DFT results

| crystal | symmetry | case | method | remark | result |
|---|---|---|---|---|---|
| 4H-SiC | - | substitutional vanadium impurity at the carbon site, 4H polytype, quasi-cubic (k) C site, neutral, 3 unpaired electrons, V relaxed off the site, like an interstitial beside a vacancy | r²SCAN | - | on-site IFC of V (softest axis) 16.1 eV/Å²; on-site IFC of V (intermediate axis) 30.6 eV/Å²; maximum principal value of the onsite force-constant tensor Φ_ii of the vanadium atom 30.6 eV/Å² |
| hydrogen-terminated germanium (100)-(2×1) with one hydrogen atom at each end of every dimer | - | band of the symmetric Hf-N stretch of N bonded to two C and Hf (mixed with the rock of CH3 bonded to N; one mode per cell) at the reacting site after the step Ge-H* + Hf(NMe2)4 → Ge-Hf(NMe2)3* + HNMe2, 1.3 nm² cell | GGA-PBEsol | the product may have lower forms | ω_harm 524 cm^-1 |
| Σ3 (112)[1-10] symmetric tilt CSL boundary in CsCl-type RuAl with Al substituted by S | - | substituting on the most compressed Al site, one solute atom per 0.87 nm² | r²SCAN | not checked against measurements; the host has moments that may be an artifact | solute segregation energy, referenced to a substitutional site in bulk RuAl (negative values favour segregation) 0.13 eV |
| w-GaN:Y with Y at 16.7% of cation sites | - | (0001) film at -1% biaxial strain, one quasi-random Ga40Y8N48 cell, single domain | LDA | not checked against measurements | elastic stiffness coefficient c11 (Voigt notation) 299 GPa; elastic stiffness coefficient c12 (Voigt notation) 147 GPa; elastic stiffness coefficient c13 (Voigt notation) 124 GPa; elastic stiffness coefficient c33 (Voigt notation) 303 GPa; elastic stiffness coefficient c44 (Voigt notation) 71 GPa |
| gaseous NbF5(OH2) | - | - | PBE0-D3(BJ) | - | permanent dipole moment 3.90 D; energy of the highest-lying occupied molecular orbital -11.35 eV; calculated HOMO-LUMO energy gap 8.63 eV; zero-point vibrational correction 96.6 kJ/mol; molar entropy under standard conditions of pressure, 298 K 405 J/(mol K); calculated harmonic wavenumber of the strongest IR absorption band 705 cm^-1 |
| aqueous cleavage of the Al-N bond of Al(OH)2(H2O)-NHAl(OH)2(H2O) (a cluster model of AlN) by H2O2 (keeping its O-O bond) | - | 3 further explicit waters, etchant at 1 mol/L, a path on which the metal first binds the new group | PBE0-D3(BJ)/SMD//B3LYP-D4 | this method missed its lab check; the change with temperature is unreliable; the metal has fewer neighbors than in many solids, so may react far more easily than its film; the metal may hold too few waters; ωB97M-V's barriers on metals are below measured ones; forms with a further bridge, which can be much lower, were left out | base-10 logarithm of the per-bond Eyring rate in s⁻¹ at 80 °C and an etchant concentration of 1 mol L⁻¹ 3.1 |
| a-SiO2 with a surface OH coverage of 4.1 per nm² | - | reaction [C2H3O2]* + Mo(NtBu)2(NMe2)2 → NMe2* + [C2H3O2]Mo(NtBu)2(NMe2) (Mo(NtBu)2(NMe2)2 = bis(tert-butylimido)bis(dimethylamido)molybdenum) at a full inhibitor layer of acetic acid (bound by AcOH + OH* → C2H3O2* + H2O; 3.4 per nm²), less one molecule per cell,, 1.45 nm² cell | r2SCAN+rVV10 | not checked against measurements; one patch of a glass that a learned potential made; the separated products may be too high; the slab has a lower form | overall reaction energy, separated reactants to separated products -0.01 eV |
| clean (111) surface of copper | - | surface Cu atom (bonded to 9 Cu, and to Br of the adsorbate; level with the adsorbate-free surface's top heavy atom; one of 4 alike) beside intact adsorbed TiBr4, coverage 1.14 per nm² | r2SCAN+rVV10 | - | minimum bond distance r_min(Cu–Cu) 2.50 Å; longest Cu–Cu bond length 2.58 Å; surface–adsorbate Cu–Br bond length 2.67 Å |
| adsorbate-free Si(001)-2×1 with SB steps in the rebonded configuration | - | reaction SiH4(g) → SiH3* + H* (dissociative adsorption) at the two atoms of the upper terrace's last dimer (bare Si and bare Si), 4.73 nm² cell | r2SCAN+rVV10 | the steps were kept buckled, though a level form with spins is lower in some methods | Si-Si bond length of the newly formed bond in the product 2.34 Å; interatomic distance of the newly created H-Si bond in the reaction product 1.49 Å |
| reactant complex of the gas-phase reaction Hf(CH3O)3Cp + cyclo[OSiH2OSiH2OSiH2] → Hf(OSiH2OSiH2OSiH2(cyclo[CHCHCHCHCH]))(CH3O)3 | - | singlet; second reactant: a molecular model of a siloxane ring of three Si; surface modeled: silica | ωB97M-V//ωB97X-D3(BJ) | not checked against measurements | relative enthalpy at 298 K (vs. separated reactants) -63.7 kJ/mol |
| (111) face of TiN with a full O adlayer, one-third H-capped, occupying the positions of the missing next N layer | - | C atom (in C5H14AlO; bonded to 3 H and Al; one of 2 alike) of reacted AlMe2(OiPr) (turned into C5H14AlO (with H from the slab, on O)), coverage 1.08 per nm² | r2SCAN+rVV10 | an idealized termination; other products may be lower | bond distance R(C–H) 1.10 Å; bond distance R(C–Al) 1.97 Å; height above the topmost non-hydrogen atom of the adsorbate-free surface 2.7 Å |
| first intermediate in the aqueous oxidation of the Si-H bond of Si(SiH3)2(OH)-H (a cluster model of silicon) by peracetic acid | - | 3 further explicit waters, etchant at 1 mol/L, multistep oxidation; at this point: adduct | B3LYP-D4/C-PCM | - | d(Si–H) for the bond to the leaving group 1.487 Å |
| wurtzite AlN | P63mc | Ga on Al's site, neutral | r2SCAN + T-matrix | not checked against measurements | resonant frequency of phonon–defect scattering 5.5 THz |
| the aqueous oxidation of the Si-Sn bond of SiF3-SnH3 (a cluster model of SiGeSn) by HO2⁻ | - | 3 further explicit waters, etchant at 1 mol/L, multistep oxidation | r2SCAN-D4/SMD//B3LYP-D4 | this method missed its lab check | free energy of the pre-reaction complex with respect to the isolated reactants at 25 °C 17.5 kJ/mol; Gibbs free energy of the first transition state (Si-O bond formation and H transfer) relative to the separated reactants at 25 °C 19.3 kJ/mol; free energy of intermediate 1 (adduct) at 25 °C with respect to the separated reactants -59.7 kJ/mol; ΔG_TS2 relative to the free reactants (Si-Sn breaking, T = 25 °C) -43.3 kJ/mol; Gibbs free energy of the second intermediate (bond cleaved, new group on the central atom) relative to the separated reactants at 25 °C -75.3 kJ/mol; Gibbs energy at 25 °C of the third reaction intermediate (bond broken, new group bonded to the center) minus that of the separated reactants -60.8 kJ/mol |
| gas-phase dissociative ionization e⁻ + TaMeCl2 → TaCl2⁺ + CH3 + 2 e⁻ | - | - | ωB97M-V//ωB97X-D3(BJ) | not checked against measurements; a ground state's spin is unsure | 0 K thermochemical threshold energy 10.83 eV |
| gaseous InMeCl2 | - | name: dichloro(methyl)indium | ωB97X-D3(BJ) | - | ZPVE 1.041 eV; lowest harmonic frequency 58 cm^-1; highest normal-mode frequency (harmonic) 3193 cm^-1 |
| Σ5 (310)[001] symmetric tilt GB in CsCl-type NiAl with Si on Al sites | - | 3.86 solute atoms per nm² | LAK + Landauer transport | the same calculation in r2SCAN missed its lab check on pure metals' clean boundaries; may not be converged | RA_doped − RA_clean 0.229 fΩ m²; area-specific resistance 0.824 fΩ m²; mean electron reflection probability 45.1 %; Landauer conductance per unit cross-sectional area 0.5477 ×10¹⁵ S/m² |
| wurtzite AlN with Gd on 16.7% of the cation sites | - | stress-free, one quasi-random Al40Gd8N48 cell, single domain | r²SCAN | the same calculation in r2SCAN+rVV10 missed its lab check | piezoelectric strain coefficient d33 7.7 pm/V; piezoelectric strain coefficient d31 -3.4 pm/V; piezoelectric strain coefficient d15 -4.2 pm/V; substrate-clamped piezoelectric response d33,f along c 5.09 pm/V |
| an adatom of O on free-standing monolayer 1T-PtS2 | - | - | HSE | not checked against measurements | binding energy of the free neutral atom to the sheet (positive if bound) 3.45 eV |
| CN* → C* + N* on Ni/Si-terminated NiSi(111) | - | - | optB88-vdW//rev-vdW-DF2 | not checked against measurements; the surface itself rearranges | reaction energy at infinite separation of the adsorbed species -0.09 eV |
| hafnon (HfSiO4) | - | complex formed by a substitutional nitrogen impurity at the oxygen site and an oxygen vacancy (N(O)–V(O)), charge 0, spin 1/2, about Cs symmetry, nucleus: Hf with 7 O at 2.04 to 2.23 Å, 3.71 Å from the atom with the most spin | DD-PBE0 on HSE06 geometries | this charge is never the stable one; the isotropic part lacks core polarization | ¹⁷⁷Hf isotropic hyperfine parameter a_iso 45.8 MHz; dipolar ¹⁷⁷Hf hyperfine coupling constant T (A∥ = a_iso + 2T) 5.94 MHz |
| aqueous conversion of [Ca(C5H7O2)(H2O)5]⁺ (pentagonal bipyramidal, singlet, ligand bound by 2 carbonyl O) to [Ca(C5H7O2)(H2O)4]⁺ (octahedral, singlet, ligand bound by 2 carbonyl O) | - | balanced by liquid water; ligand, in any protonation state: acetylacetonate | LC-ωPBE-D3(BJ)/SMD//B3LYP-D4 with no outer waters | not checked against measurements | standard Gibbs energy difference (products − reactants) at 25 °C 1.8 kJ/mol |
| gaseous SiF2ClBr⁺ | - | doublet, cation of: bromochlorodifluorosilane | ωB97X-D3(BJ) | - | Si–F interatomic distance (central atom to ligand) 1.545 Å; r(Si-Cl) 2.000 Å; r(Si-Br) 2.269 Å; θ_Br-Si-Cl 87 degrees; θ_Br-Si-F 110 degrees; θ_Cl-Si-F 116 degrees |
| NbI5/SiH3N(CH3)2 thermal ALD of NbSi2 (NbI5 dosed first) on Si-terminated NbSi2(10-12) | - | doses: 10 Pa for 2 s then 100 Pa for 10 s, with 5 s purges | a mean-field microkinetic model on optB88-vdW//rev-vdW-DF2 (worse than guessing on published processes) | this model missed its lab check; saturation is unsure, as dense layers rebuild the surface; no growth of NbSi2, with solid C favoured; that may be false, as this functional puts deposition too far uphill; not yet steady | net per-cycle Nb growth at 100 °C 0.00 atoms/nm²; net per-cycle Si growth at 100 °C 0.0082 atoms/nm² |